Relaxed structures from a DFT study of the ligand transfer F* + SnCl4 → Cl* + SnFCl3, which hands Cl to a top Hf atom (originally bonded to 5 F and 3 O) on fluorinated monoclinic HfO2(-111), with 18.3 F per nm²

They can include metastable forms and reference structures, such as a clean host or a free molecule. Learned potentials proposed many of the starting structures, and made any amorphous part.

A slab (Cl4F48Hf36O48Sn), relaxed in r2SCAN+rVV10 with the first 48 atoms held:
137
Lattice="11.8704 0 0 -4.9449 11.0328 0 0 0 27.5" pbc="T T F"
F 9.338 1.95 6.002
F 3.736 5.632 6
F -1.868 9.308 6
F 6.496 1.331 6.55
F 0.893 5.012 6.549
F 7.156 8.689 6.55
F 2.478 2.904 6.79
F 8.741 6.584 6.793
F 3.136 10.257 6.793
F -0.059 2.375 6.91
F 6.208 6.051 6.912
F 0.603 9.726 6.913
F 7.902 3.656 7.112
F 2.297 7.333 7.113
F -3.308 11.009 7.113
F 10.588 0.273 7.436
F 4.982 3.952 7.436
F -0.624 7.63 7.437
O 4.238 0.622 7.831
Hf 9.644 2.478 7.787
O -1.368 4.301 7.831
Hf 4.039 6.155 7.787
O 4.898 7.978 7.832
Hf -1.566 9.832 7.786
Hf 6.326 0.195 8.047
Hf 0.721 3.875 8.045
Hf 6.986 7.552 8.046
Hf 3.796 2.488 8.232
Hf -1.809 6.166 8.234
Hf 4.457 9.844 8.233
F 8.348 0.873 8.5
F 2.743 4.551 8.499
F -2.862 8.229 8.502
Hf 0.484 0.349 8.714
Hf 6.749 4.027 8.713
Hf 1.143 7.705 8.713
F 1.806 2.053 8.871
O 5.873 2.157 8.941
F 8.072 5.729 8.873
O 0.267 5.835 8.941
F 2.467 9.407 8.875
O 6.533 9.512 8.942
O -0.677 2.062 9.205
O 5.588 5.74 9.205
O -0.017 9.419 9.206
O 8.494 3.226 9.455
O 2.889 6.904 9.455
O -2.716 10.583 9.456
O 3.81 2.912 10.171
O -1.795 6.592 10.172
O 4.471 10.269 10.172
O 6.601 0.201 10.479
O 0.997 3.878 10.478
O 7.261 7.557 10.479
O 0.211 0.252 10.815
O 6.476 3.928 10.815
O 0.871 7.607 10.815
Hf 5.504 1.971 11.089
Hf -0.102 5.65 11.089
Hf 6.164 9.327 11.089
O 4.212 0.419 11.272
Hf -0.292 2.311 11.293
O -1.393 4.096 11.266
Hf 5.973 5.989 11.297
O 4.871 7.775 11.27
Hf 0.368 9.666 11.298
O 9.632 1.683 11.535
Hf 8.529 3.468 11.51
O 4.026 5.361 11.535
Hf 2.924 7.147 11.514
O -1.58 9.04 11.537
Hf -2.681 10.826 11.515
Hf 8.342 0.131 11.718
Hf 2.738 3.808 11.717
Hf -2.868 7.488 11.718
O 1.756 1.852 11.994
O 8.026 5.529 11.987
O 2.421 9.206 11.99
O 7.245 1.901 12.33
O 1.64 5.579 12.329
O -3.967 9.26 12.33
O 4.434 2.866 12.639
O -1.174 6.544 12.639
O 5.091 10.218 12.641
O -0.267 2.553 13.354
O 6.002 6.226 13.352
O 0.395 9.899 13.355
O 2.656 0.054 13.607
O 8.93 3.729 13.595
O 3.313 7.402 13.607
F 0.17 0.051 13.943
O 2.368 3.618 13.858
F 6.445 3.723 13.94
O -3.24 7.301 13.859
F 0.833 7.401 13.942
O 3.024 10.972 13.861
Hf 1.493 1.754 14.094
Hf 7.757 5.434 14.082
Hf 2.151 9.107 14.089
F 5.495 1.212 14.312
F -0.101 4.891 14.305
F 6.155 8.567 14.313
Hf 4.449 3.281 14.575
Hf -1.157 6.963 14.576
Hf 5.104 10.635 14.577
Hf 7.515 1.887 14.78
Hf 1.915 5.57 14.772
Hf -3.697 9.249 14.779
O 9.608 1.473 14.954
Hf -1.413 3.295 15.005
O 4.008 5.147 14.969
Hf 4.856 6.974 15.038
O -1.607 8.826 14.985
Hf -0.751 10.649 15.036
F -2.346 5.495 15.348
F 3.251 1.832 15.382
F 3.911 9.178 15.38
F 0.326 2.126 15.693
F 6.604 5.795 15.688
F 0.995 9.469 15.693
F 8.333 3.386 15.899
F 2.715 7.058 15.911
F -2.898 10.748 15.907
F 5.791 2.856 16.01
F 0.173 6.529 16.013
F 6.438 10.21 16.012
F 7.353 0.733 16.26
F 1.759 4.418 16.257
F 8.008 8.099 16.264
F 4.52 0.161 16.811
F -1.046 3.907 16.784
F 5.178 7.504 16.818
Cl 8.775 5.566 18.448
Cl 9.58 1.773 18.55
Sn 10.065 3.886 19.369
Cl 0.433 4.38 19.434
Cl 9.38 3.778 21.568

A slab (Cl4F48Hf36O48Sn), relaxed in r2SCAN+rVV10 with the first 48 atoms held:
137
Lattice="11.8704 0 0 -4.9449 11.0328 0 0 0 27.5" pbc="T T F"
F 9.338 1.95 6.002
F 3.736 5.632 6
F -1.868 9.308 6
F 6.496 1.331 6.55
F 0.893 5.012 6.549
F 7.156 8.689 6.55
F 2.478 2.904 6.79
F 8.741 6.584 6.793
F 3.136 10.257 6.793
F -0.059 2.375 6.91
F 6.208 6.051 6.912
F 0.603 9.726 6.913
F 7.902 3.656 7.112
F 2.297 7.333 7.113
F -3.308 11.009 7.113
F 10.588 0.273 7.436
F 4.982 3.952 7.436
F -0.624 7.63 7.437
O 4.238 0.622 7.831
Hf 9.644 2.478 7.787
O -1.368 4.301 7.831
Hf 4.039 6.155 7.787
O 4.898 7.978 7.832
Hf -1.566 9.832 7.786
Hf 6.326 0.195 8.047
Hf 0.721 3.875 8.045
Hf 6.986 7.552 8.046
Hf 3.796 2.488 8.232
Hf -1.809 6.166 8.234
Hf 4.457 9.844 8.233
F 8.348 0.873 8.5
F 2.743 4.551 8.499
F -2.862 8.229 8.502
Hf 0.484 0.349 8.714
Hf 6.749 4.027 8.713
Hf 1.143 7.705 8.713
F 1.806 2.053 8.871
O 5.873 2.157 8.941
F 8.072 5.729 8.873
O 0.267 5.835 8.941
F 2.467 9.407 8.875
O 6.533 9.512 8.942
O -0.677 2.062 9.205
O 5.588 5.74 9.205
O -0.017 9.419 9.206
O 8.494 3.226 9.455
O 2.889 6.904 9.455
O -2.716 10.583 9.456
O 3.811 2.912 10.171
O -1.794 6.592 10.17
O 4.472 10.268 10.174
O 6.605 0.205 10.484
O 0.995 3.879 10.478
O 7.26 7.559 10.478
O 0.21 0.252 10.817
O 6.477 3.926 10.816
O 0.871 7.606 10.815
Hf 5.503 1.972 11.09
Hf -0.102 5.65 11.089
Hf 6.164 9.327 11.091
O 4.211 0.42 11.266
Hf -0.292 2.312 11.299
O -1.397 4.098 11.266
Hf 5.971 5.988 11.295
O 4.871 7.774 11.271
Hf 0.369 9.666 11.298
O 9.631 1.684 11.538
Hf 8.531 3.471 11.512
O 4.025 5.36 11.531
Hf 2.924 7.146 11.513
O -1.578 9.041 11.536
Hf -2.68 10.827 11.514
Hf 8.346 0.127 11.721
Hf 2.737 3.808 11.716
Hf -2.866 7.488 11.713
O 1.761 1.852 11.987
O 8.024 5.531 11.982
O 2.423 9.202 11.987
O 7.247 1.902 12.344
O 1.638 5.579 12.331
O -3.965 9.259 12.331
O 4.433 2.865 12.638
O -1.175 6.539 12.637
O 5.09 10.213 12.648
O 5.994 6.22 13.35
O 0.399 9.91 13.348
O -0.254 2.572 13.35
O 2.652 0.054 13.606
O 8.907 3.732 13.609
O 3.307 7.395 13.609
O -3.24 7.298 13.849
F 0.169 0.062 13.923
O 2.369 3.623 13.856
F 6.439 3.727 13.94
F 0.827 7.402 13.937
O 3.023 10.965 13.857
Hf 1.491 1.762 14.086
Hf 7.752 5.443 14.078
Hf 2.15 9.108 14.086
F 5.495 1.217 14.313
F -0.113 4.899 14.318
F 6.159 8.553 14.301
Hf 4.447 3.284 14.577
Hf -1.164 6.958 14.576
Hf 5.114 10.634 14.583
Hf 7.53 1.901 14.73
Hf 1.915 5.578 14.763
Hf -3.688 9.252 14.763
O 9.612 1.477 14.894
Hf -1.411 3.302 15.038
O 4.004 5.15 14.976
Hf 4.854 6.976 15.039
O -1.596 8.829 14.954
Hf -0.749 10.656 15.035
F 3.248 1.832 15.382
F -2.364 5.503 15.378
F 3.917 9.175 15.375
F 0.322 2.101 15.691
F 6.604 5.799 15.689
F 0.984 9.468 15.68
F 8.344 3.343 15.922
F 2.711 7.062 15.913
F -2.871 10.733 15.911
F 5.78 2.867 16.009
F 0.168 6.546 16.016
F 6.501 10.177 15.977
F 7.357 0.742 16.234
F 8.048 8.084 16.245
F 1.747 4.426 16.25
F 4.531 0.158 16.815
F -1.069 3.853 16.809
F 5.178 7.509 16.82
Cl 9.957 0.782 18.076
Cl 2.3 9.275 18.507
Cl 6.505 1.971 19.114
Sn 8.025 0.267 19.246
Cl 8.643 0.033 21.445

A slab (Cl4F48Hf36O48Sn), relaxed in r2SCAN+rVV10 with the first 48 atoms held:
137
Lattice="11.8704 0 0 -4.9449 11.0328 0 0 0 27.5" pbc="T T F"
F 9.338 1.95 6.002
F 3.736 5.632 6
F -1.868 9.308 6
F 6.496 1.331 6.55
F 0.893 5.012 6.549
F 7.156 8.689 6.55
F 2.478 2.904 6.79
F 8.741 6.584 6.793
F 3.136 10.257 6.793
F -0.059 2.375 6.91
F 6.208 6.051 6.912
F 0.603 9.726 6.913
F 7.902 3.656 7.112
F 2.297 7.333 7.113
F -3.308 11.009 7.113
F 10.588 0.273 7.436
F 4.982 3.952 7.436
F -0.624 7.63 7.437
O 4.238 0.622 7.831
Hf 9.644 2.478 7.787
O -1.368 4.301 7.831
Hf 4.039 6.155 7.787
O 4.898 7.978 7.832
Hf -1.566 9.832 7.786
Hf 6.326 0.195 8.047
Hf 0.721 3.875 8.045
Hf 6.986 7.552 8.046
Hf 3.796 2.488 8.232
Hf -1.809 6.166 8.234
Hf 4.457 9.844 8.233
F 8.348 0.873 8.5
F 2.743 4.551 8.499
F -2.862 8.229 8.502
Hf 0.484 0.349 8.714
Hf 6.749 4.027 8.713
Hf 1.143 7.705 8.713
F 1.806 2.053 8.871
O 5.873 2.157 8.941
F 8.072 5.729 8.873
O 0.267 5.835 8.941
F 2.467 9.407 8.875
O 6.533 9.512 8.942
O -0.677 2.062 9.205
O 5.588 5.74 9.205
O -0.017 9.419 9.206
O 8.494 3.226 9.455
O 2.889 6.904 9.455
O -2.716 10.583 9.456
O 3.81 2.91 10.172
O -1.794 6.593 10.172
O 4.471 10.269 10.172
O 6.602 0.202 10.481
O 0.996 3.878 10.478
O 7.26 7.557 10.477
O 0.211 0.252 10.815
O 6.477 3.927 10.815
O 0.87 7.606 10.815
Hf 5.505 1.972 11.089
Hf -0.102 5.65 11.09
Hf 6.164 9.326 11.088
O 4.212 0.42 11.273
Hf -0.292 2.311 11.294
O -1.394 4.097 11.263
Hf 5.972 5.989 11.296
O 4.871 7.774 11.27
Hf 0.368 9.665 11.298
O 9.632 1.684 11.536
Hf 8.53 3.47 11.511
O 4.025 5.36 11.533
Hf 2.924 7.146 11.513
O -1.579 9.04 11.535
Hf -2.681 10.826 11.515
Hf 8.343 0.129 11.719
Hf 2.737 3.808 11.717
Hf -2.868 7.489 11.716
O 1.757 1.851 11.994
O 8.023 5.531 11.984
O 2.42 9.203 11.989
O 7.247 1.902 12.334
O 1.639 5.578 12.33
O -3.967 9.261 12.329
O 4.436 2.867 12.64
O -1.176 6.543 12.64
O 5.091 10.214 12.64
O -0.263 2.561 13.352
O 5.999 6.225 13.352
O 0.393 9.898 13.354
O 2.654 0.052 13.608
O 8.933 3.741 13.598
O 3.31 7.398 13.608
F 0.169 0.053 13.939
O 2.369 3.618 13.857
F 6.449 3.723 13.945
O -3.242 7.303 13.856
F 0.83 7.398 13.942
O 3.02 10.965 13.856
Hf 1.493 1.755 14.093
Hf 7.756 5.441 14.081
Hf 2.148 9.104 14.089
F 5.494 1.209 14.31
F -0.108 4.894 14.308
F 6.155 8.565 14.313
Hf 4.452 3.28 14.577
Hf -1.161 6.96 14.579
Hf 5.104 10.628 14.575
Hf 7.517 1.881 14.771
Hf 1.914 5.57 14.769
Hf -3.696 9.251 14.779
O 9.61 1.47 14.917
Hf -1.413 3.291 15.006
O 4.007 5.145 14.973
Hf 4.854 6.972 15.039
O -1.607 8.827 14.978
Hf -0.751 10.649 15.036
F 3.251 1.832 15.382
F -2.36 5.505 15.367
F 3.908 9.176 15.38
F 0.323 2.122 15.691
F 6.604 5.795 15.69
F 0.993 9.467 15.693
F 8.355 3.358 15.908
F 2.715 7.055 15.913
F -2.897 10.747 15.909
F 5.794 2.849 16.009
F 0.172 6.534 16.014
F 6.443 10.208 16.009
F 7.36 0.724 16.25
F 1.758 4.417 16.254
F 8.016 8.098 16.263
F 4.518 0.158 16.813
F -1.027 3.921 16.78
F 5.18 7.511 16.816
Cl 9.861 1.511 18.328
Cl 8.759 5.254 18.583
Sn 10.181 3.59 19.316
Cl 0.515 4.215 19.424
Cl 9.527 3.22 21.497

A slab (Cl4F48Hf36O48Sn), relaxed in r2SCAN+rVV10 with the first 48 atoms held:
137
Lattice="11.8704 0 0 -4.9449 11.0328 0 0 0 27.5" pbc="T T F"
F 9.338 1.95 6.002
F 3.736 5.632 6
F -1.868 9.308 6
F 6.496 1.331 6.55
F 0.893 5.012 6.549
F 7.156 8.689 6.55
F 2.478 2.904 6.79
F 8.741 6.584 6.793
F 3.136 10.257 6.793
F -0.059 2.375 6.91
F 6.208 6.051 6.912
F 0.603 9.726 6.913
F 7.902 3.656 7.112
F 2.297 7.333 7.113
F -3.308 11.009 7.113
F 10.588 0.273 7.436
F 4.982 3.952 7.436
F -0.624 7.63 7.437
O 4.238 0.622 7.831
Hf 9.644 2.478 7.787
O -1.368 4.301 7.831
Hf 4.039 6.155 7.787
O 4.898 7.978 7.832
Hf -1.566 9.832 7.786
Hf 6.326 0.195 8.047
Hf 0.721 3.875 8.045
Hf 6.986 7.552 8.046
Hf 3.796 2.488 8.232
Hf -1.809 6.166 8.234
Hf 4.457 9.844 8.233
F 8.348 0.873 8.5
F 2.743 4.551 8.499
F -2.862 8.229 8.502
Hf 0.484 0.349 8.714
Hf 6.749 4.027 8.713
Hf 1.143 7.705 8.713
F 1.806 2.053 8.871
O 5.873 2.157 8.941
F 8.072 5.729 8.873
O 0.267 5.835 8.941
F 2.467 9.407 8.875
O 6.533 9.512 8.942
O -0.677 2.062 9.205
O 5.588 5.74 9.205
O -0.017 9.419 9.206
O 8.494 3.226 9.455
O 2.889 6.904 9.455
O -2.716 10.583 9.456
O 3.81 2.911 10.172
O -1.794 6.592 10.172
O 4.471 10.27 10.172
O 6.601 0.201 10.479
O 0.996 3.878 10.478
O 7.261 7.557 10.478
O 0.211 0.253 10.815
O 6.477 3.928 10.815
O 0.871 7.607 10.816
Hf 5.504 1.971 11.088
Hf -0.102 5.65 11.089
Hf 6.164 9.327 11.089
O 4.212 0.419 11.272
Hf -0.292 2.311 11.294
O -1.394 4.096 11.266
Hf 5.973 5.989 11.296
O 4.871 7.775 11.269
Hf 0.368 9.666 11.298
O 9.633 1.683 11.535
Hf 8.529 3.468 11.511
O 4.026 5.361 11.534
Hf 2.924 7.147 11.514
O -1.579 9.04 11.536
Hf -2.681 10.826 11.515
Hf 8.342 0.13 11.719
Hf 2.738 3.808 11.717
Hf -2.868 7.489 11.717
O 1.757 1.851 11.995
O 8.026 5.529 11.986
O 2.421 9.206 11.99
O 7.245 1.901 12.329
O 1.64 5.579 12.328
O -3.967 9.261 12.329
O 4.435 2.865 12.639
O -1.174 6.545 12.639
O 5.091 10.218 12.641
O -0.266 2.554 13.354
O 6.002 6.227 13.351
O 0.395 9.899 13.355
O 2.656 0.053 13.607
O 8.929 3.728 13.596
O 3.312 7.4 13.607
F 0.171 0.051 13.942
O 2.369 3.618 13.857
F 6.446 3.723 13.942
O -3.24 7.302 13.859
F 0.833 7.401 13.942
O 3.024 10.972 13.863
Hf 1.493 1.755 14.094
Hf 7.758 5.436 14.08
Hf 2.152 9.107 14.089
F 5.497 1.211 14.314
F -0.1 4.892 14.303
F 6.157 8.567 14.313
Hf 4.451 3.28 14.575
Hf -1.156 6.963 14.576
Hf 5.105 10.634 14.577
Hf 7.517 1.888 14.783
Hf 1.916 5.57 14.771
Hf -3.696 9.25 14.781
O 9.61 1.473 14.955
Hf -1.412 3.295 15.006
O 4.009 5.147 14.969
Hf 4.856 6.973 15.038
O -1.606 8.827 14.986
Hf -0.75 10.649 15.037
F -2.346 5.495 15.346
F 3.252 1.832 15.382
F 3.913 9.175 15.378
F 0.325 2.125 15.693
F 6.606 5.796 15.688
F 0.997 9.471 15.694
F 8.341 3.382 15.904
F 2.715 7.057 15.912
F -2.898 10.749 15.908
F 5.794 2.856 16.01
F 0.175 6.53 16.013
F 6.439 10.21 16.013
F 7.36 0.734 16.264
F 1.762 4.417 16.256
F 8.008 8.101 16.266
F 4.52 0.161 16.811
F -1.037 3.917 16.781
F 5.179 7.501 16.818
Cl 8.787 5.592 18.438
Cl 9.613 1.802 18.573
Sn 10.092 3.926 19.365
Cl 0.456 4.44 19.409
Cl 9.424 3.839 21.571

A slab (Cl4F48Hf36O48Sn), relaxed in r2SCAN+rVV10 with the first 48 atoms held:
137
Lattice="11.8704 0 0 -4.9449 11.0328 0 0 0 27.5" pbc="T T F"
F 9.338 1.95 6.002
F 3.736 5.632 6
F -1.868 9.308 6
F 6.496 1.331 6.55
F 0.893 5.012 6.549
F 7.156 8.689 6.55
F 2.478 2.904 6.79
F 8.741 6.584 6.793
F 3.136 10.257 6.793
F -0.059 2.375 6.91
F 6.208 6.051 6.912
F 0.603 9.726 6.913
F 7.902 3.656 7.112
F 2.297 7.333 7.113
F -3.308 11.009 7.113
F 10.588 0.273 7.436
F 4.982 3.952 7.436
F -0.624 7.63 7.437
O 4.238 0.622 7.831
Hf 9.644 2.478 7.787
O -1.368 4.301 7.831
Hf 4.039 6.155 7.787
O 4.898 7.978 7.832
Hf -1.566 9.832 7.786
Hf 6.326 0.195 8.047
Hf 0.721 3.875 8.045
Hf 6.986 7.552 8.046
Hf 3.796 2.488 8.232
Hf -1.809 6.166 8.234
Hf 4.457 9.844 8.233
F 8.348 0.873 8.5
F 2.743 4.551 8.499
F -2.862 8.229 8.502
Hf 0.484 0.349 8.714
Hf 6.749 4.027 8.713
Hf 1.143 7.705 8.713
F 1.806 2.053 8.871
O 5.873 2.157 8.941
F 8.072 5.729 8.873
O 0.267 5.835 8.941
F 2.467 9.407 8.875
O 6.533 9.512 8.942
O -0.677 2.062 9.205
O 5.588 5.74 9.205
O -0.017 9.419 9.206
O 8.494 3.226 9.455
O 2.889 6.904 9.455
O -2.716 10.583 9.456
O 3.811 2.912 10.171
O -1.794 6.592 10.171
O 4.472 10.268 10.174
O 6.605 0.205 10.484
O 0.995 3.879 10.478
O 7.26 7.559 10.478
O 0.21 0.251 10.817
O 6.477 3.926 10.816
O 0.871 7.606 10.815
Hf 5.502 1.972 11.09
Hf -0.102 5.65 11.089
Hf 6.164 9.327 11.091
O 4.211 0.42 11.267
Hf -0.292 2.312 11.299
O -1.397 4.098 11.267
Hf 5.971 5.988 11.295
O 4.871 7.774 11.271
Hf 0.369 9.666 11.297
O 9.631 1.684 11.538
Hf 8.531 3.471 11.512
O 4.025 5.36 11.531
Hf 2.923 7.146 11.513
O -1.578 9.041 11.535
Hf -2.681 10.827 11.514
Hf 8.346 0.127 11.721
Hf 2.737 3.808 11.715
Hf -2.866 7.488 11.713
O 1.761 1.852 11.987
O 8.024 5.53 11.982
O 2.422 9.202 11.987
O 7.246 1.902 12.345
O 1.637 5.579 12.332
O -3.965 9.259 12.333
O 4.433 2.865 12.638
O -1.175 6.539 12.637
O 5.09 10.213 12.648
O 5.994 6.221 13.35
O 0.399 9.91 13.347
O -0.253 2.573 13.35
O 2.651 0.053 13.606
O 8.906 3.731 13.61
O 3.305 7.394 13.609
O -3.239 7.298 13.848
F 0.169 0.063 13.922
O 2.369 3.623 13.855
F 6.438 3.728 13.939
F 0.827 7.403 13.936
O 3.023 10.965 13.857
Hf 1.49 1.762 14.087
Hf 7.752 5.443 14.079
Hf 2.149 9.108 14.086
F 5.495 1.217 14.312
F -0.114 4.898 14.317
F 6.158 8.553 14.3
Hf 4.447 3.284 14.576
Hf -1.164 6.958 14.576
Hf 5.113 10.634 14.583
Hf 7.53 1.902 14.728
Hf 1.915 5.579 14.761
Hf -3.688 9.253 14.76
O 9.612 1.477 14.892
Hf -1.411 3.302 15.039
O 4.004 5.151 14.976
Hf 4.853 6.976 15.039
O -1.596 8.829 14.954
Hf -0.75 10.656 15.034
F 3.248 1.833 15.381
F -2.365 5.503 15.378
F 3.917 9.174 15.375
F 0.322 2.101 15.691
F 6.604 5.799 15.69
F 0.983 9.468 15.68
F 8.344 3.343 15.923
F 2.71 7.062 15.913
F -2.872 10.734 15.91
F 5.782 2.867 16.008
F 0.17 6.545 16.014
F 6.502 10.176 15.976
F 7.357 0.742 16.231
F 1.747 4.424 16.248
F 8.046 8.083 16.241
F 4.53 0.159 16.814
F -1.07 3.852 16.81
F 5.178 7.51 16.82
Cl 9.952 0.78 18.071
Cl 2.31 9.256 18.501
Cl 6.49 1.943 19.119
Sn 8.024 0.251 19.241
Cl 8.65 0.016 21.438

A slab (Cl4F48Hf36O48Sn), relaxed in r2SCAN+rVV10 with the first 48 atoms held:
137
Lattice="11.8704 0 0 -4.9449 11.0328 0 0 0 27.5" pbc="T T F"
F 9.338 1.95 6.002
F 3.736 5.632 6
F -1.868 9.308 6
F 6.496 1.331 6.55
F 0.893 5.012 6.549
F 7.156 8.689 6.55
F 2.478 2.904 6.79
F 8.741 6.584 6.793
F 3.136 10.257 6.793
F -0.059 2.375 6.91
F 6.208 6.051 6.912
F 0.603 9.726 6.913
F 7.902 3.656 7.112
F 2.297 7.333 7.113
F -3.308 11.009 7.113
F 10.588 0.273 7.436
F 4.982 3.952 7.436
F -0.624 7.63 7.437
O 4.238 0.622 7.831
Hf 9.644 2.478 7.787
O -1.368 4.301 7.831
Hf 4.039 6.155 7.787
O 4.898 7.978 7.832
Hf -1.566 9.832 7.786
Hf 6.326 0.195 8.047
Hf 0.721 3.875 8.045
Hf 6.986 7.552 8.046
Hf 3.796 2.488 8.232
Hf -1.809 6.166 8.234
Hf 4.457 9.844 8.233
F 8.348 0.873 8.5
F 2.743 4.551 8.499
F -2.862 8.229 8.502
Hf 0.484 0.349 8.714
Hf 6.749 4.027 8.713
Hf 1.143 7.705 8.713
F 1.806 2.053 8.871
O 5.873 2.157 8.941
F 8.072 5.729 8.873
O 0.267 5.835 8.941
F 2.467 9.407 8.875
O 6.533 9.512 8.942
O -0.677 2.062 9.205
O 5.588 5.74 9.205
O -0.017 9.419 9.206
O 8.494 3.226 9.455
O 2.889 6.904 9.455
O -2.716 10.583 9.456
O 3.81 2.913 10.171
O -1.795 6.588 10.173
O 4.472 10.271 10.172
O 6.6 0.203 10.477
O 0.997 3.88 10.481
O 7.262 7.556 10.479
O 0.21 0.25 10.816
O 6.476 3.93 10.814
O 0.871 7.605 10.815
Hf 5.504 1.971 11.087
Hf -0.1 5.65 11.09
Hf 6.163 9.328 11.09
O 4.211 0.419 11.27
Hf -0.292 2.31 11.298
O -1.393 4.097 11.272
Hf 5.973 5.988 11.294
O 4.871 7.774 11.262
Hf 0.366 9.666 11.296
O 9.631 1.685 11.535
Hf 8.529 3.47 11.515
O 4.027 5.361 11.536
Hf 2.925 7.148 11.511
O -1.58 9.037 11.533
Hf -2.681 10.823 11.514
Hf 8.342 0.134 11.715
Hf 2.738 3.806 11.719
Hf -2.868 7.485 11.718
O 1.76 1.848 11.989
O 8.023 5.529 11.994
O 2.418 9.209 11.984
O 7.243 1.905 12.328
O 1.643 5.58 12.336
O -3.967 9.256 12.33
O 4.431 2.859 12.64
O -1.168 6.545 12.641
O 5.088 10.219 12.64
O -0.266 2.543 13.354
O 6.003 6.239 13.352
O 0.392 9.902 13.352
O 2.65 0.042 13.608
O 8.919 3.729 13.607
O 3.329 7.422 13.598
F 0.169 0.043 13.942
O 2.36 3.609 13.857
F 6.435 3.731 13.939
O -3.236 7.296 13.858
F 0.845 7.399 13.946
O 3.023 10.981 13.856
Hf 1.487 1.748 14.089
Hf 7.758 5.433 14.092
Hf 2.151 9.119 14.081
F 5.497 1.208 14.313
F -0.111 4.886 14.31
F 6.156 8.571 14.31
Hf 4.444 3.273 14.575
Hf -1.153 6.959 14.577
Hf 5.103 10.637 14.579
Hf 7.515 1.896 14.777
Hf 1.912 5.557 14.77
Hf -3.691 9.249 14.769
O 4.005 5.148 14.915
O 9.605 1.472 14.976
Hf -1.411 3.294 15.037
Hf 4.852 6.969 15.007
O -1.599 8.824 14.974
Hf -0.751 10.65 15.04
F 3.249 1.819 15.379
F -2.353 5.509 15.381
F 3.904 9.184 15.37
F 0.333 2.113 15.693
F 6.588 5.8 15.691
F 1 9.474 15.69
F 8.316 3.392 15.909
F 2.75 7.032 15.908
F -2.893 10.735 15.912
F 5.785 2.852 16.008
F 0.188 6.527 16.011
F 6.436 10.212 16.015
F 7.358 0.743 16.262
F 1.755 4.402 16.251
F 8.022 8.095 16.254
F 4.518 0.153 16.818
F -1.087 3.835 16.813
F 5.233 7.596 16.782
Cl 4.279 5.163 18.326
Cl 3.127 8.877 18.612
Sn 4.585 7.238 19.327
Cl 6.779 7.901 19.413
Cl 3.969 6.845 21.514

A slab (Cl4F48Hf36O48Sn), relaxed in r2SCAN+rVV10 with the first 48 atoms held:
137
Lattice="11.8704 0 0 -4.9449 11.0328 0 0 0 27.5" pbc="T T F"
F 9.338 1.95 6.002
F 3.736 5.632 6
F -1.868 9.308 6
F 6.496 1.331 6.55
F 0.893 5.012 6.549
F 7.156 8.689 6.55
F 2.478 2.904 6.79
F 8.741 6.584 6.793
F 3.136 10.257 6.793
F -0.059 2.375 6.91
F 6.208 6.051 6.912
F 0.603 9.726 6.913
F 7.902 3.656 7.112
F 2.297 7.333 7.113
F -3.308 11.009 7.113
F 10.588 0.273 7.436
F 4.982 3.952 7.436
F -0.624 7.63 7.437
O 4.238 0.622 7.831
Hf 9.644 2.478 7.787
O -1.368 4.301 7.831
Hf 4.039 6.155 7.787
O 4.898 7.978 7.832
Hf -1.566 9.832 7.786
Hf 6.326 0.195 8.047
Hf 0.721 3.875 8.045
Hf 6.986 7.552 8.046
Hf 3.796 2.488 8.232
Hf -1.809 6.166 8.234
Hf 4.457 9.844 8.233
F 8.348 0.873 8.5
F 2.743 4.551 8.499
F -2.862 8.229 8.502
Hf 0.484 0.349 8.714
Hf 6.749 4.027 8.713
Hf 1.143 7.705 8.713
F 1.806 2.053 8.871
O 5.873 2.157 8.941
F 8.072 5.729 8.873
O 0.267 5.835 8.941
F 2.467 9.407 8.875
O 6.533 9.512 8.942
O -0.677 2.062 9.205
O 5.588 5.74 9.205
O -0.017 9.419 9.206
O 8.494 3.226 9.455
O 2.889 6.904 9.455
O -2.716 10.583 9.456
O 3.814 2.887 10.177
O -1.785 6.604 10.162
O 4.46 10.246 10.206
O 6.632 0.2 10.54
O 0.987 3.891 10.477
O 7.255 7.578 10.517
O 0.208 0.256 10.821
O 6.475 3.9 10.813
O 0.877 7.619 10.822
Hf 5.507 1.971 11.121
Hf -0.135 5.664 11.123
O -1.424 4.095 11.225
Hf 6.141 9.351 11.161
O 4.214 0.434 11.29
Hf -0.299 2.327 11.285
Hf 5.97 5.987 11.263
O 4.874 7.763 11.32
Hf 0.399 9.678 11.321
O 9.627 1.67 11.535
Hf 8.536 3.451 11.484
O 4 5.361 11.457
Hf 2.917 7.145 11.503
O -1.554 9.06 11.514
Hf -2.67 10.838 11.492
Hf 2.754 3.813 11.693
Hf -2.827 7.49 11.705
Hf 8.404 0.062 11.824
O 8.021 5.509 11.926
O 1.761 1.864 11.959
O 2.444 9.166 12.078
O 1.614 5.581 12.339
O 7.245 1.875 12.426
O -3.923 9.303 12.358
O 4.489 2.939 12.667
O -1.228 6.485 12.664
O 5.092 10.183 12.734
O -0.211 2.755 13.311
O 5.918 6.019 13.318
O 0.505 10.061 13.348
O 2.594 0.099 13.616
O 8.785 3.668 13.6
O 3.25 7.248 13.602
O 2.389 3.662 13.837
O 8.541 7.265 13.756
F 0.164 0.117 13.994
Hf 1.448 1.829 14.031
Hf 7.717 5.417 13.995
F 0.7 7.429 13.976
O 3.028 10.907 14.058
Hf 2.13 9.028 14.19
F 6.277 8.455 14.269
F 5.419 1.37 14.413
O -1.489 8.929 14.43
F 6.431 3.668 14.48
F -0.139 5.054 14.475
O 9.742 1.515 14.569
Hf 7.722 1.884 14.56
Hf 1.948 5.678 14.606
Hf -3.553 9.256 14.602
Hf 4.344 3.32 14.655
Hf -1.323 7.008 14.714
Hf 5.211 10.647 14.879
O 3.969 5.214 15.035
Hf 4.918 6.975 14.991
Hf -0.72 10.714 14.952
Hf -1.378 3.362 15.085
F 4.044 8.96 15.195
F 9.409 5.374 15.328
F 3.103 1.827 15.37
F 0.299 2.111 15.672
F 6.731 6.051 15.654
F 0.92 9.595 15.73
F 2.33 7.332 15.781
F 8.569 3.148 15.968
F -3.021 7.885 16.021
F 6.879 9.909 15.966
F -2.57 10.493 15.978
F 1.69 4.651 16.186
F 6.926 1.315 16.307
F -0.268 6.911 16.295
F 5.025 3.031 16.525
F 4.602 0.407 16.801
F -0.985 3.868 16.85
F 4.923 7.267 16.85
Cl 9.49 0.051 17.106
Sn 5.693 1.68 18.153
Cl 7.145 3.37 18.73
Cl 1.595 10.788 19.081
Cl 3.673 2.148 19.156
